Calculated properties

Compound, Symmetry, Theory, Mean interatomic distance between tantalum and its 14 nearest neighbouring atoms [angstrom]
orthorhombic Mo9 Ta1 Ti2, "Immm, #71", r2SCAN, 2.926